Ti$_{9}$N$_{10}$ (Cmmm), (0 0 1) surface plane, slab: large
functional: RPBE
ΔE_H (RPBE): -0.67 eV

NiCu4Zn (Cmmm), (131) surface
functional: RPBE
remark: relaxed again to a volume 8% larger than its try's
ΔE_H (RPBE): -0.38 eV